Formula & Symmetry & Case & Functional & Remark & Equilibrium Ea for Si-vacancy-assisted diffusion from the ground-state site, Ta-rich [eV] & Q (V_Si mechanism, equilibrium, Si-rich, from the most stable site) [eV] \\
\hline
tantalum silicide TaSi2 & P6222, hexagonal & solute Li atoms, rich conditions defined by equilibrium with the elemental solids or by vacancy formation energies falling to zero, other intermetallic or compound phases disregarded & PBEsol on r2SCAN geometries & the same calculation in r2SCAN missed its lab check; this route is in doubt & 2.26 & 3.81 \\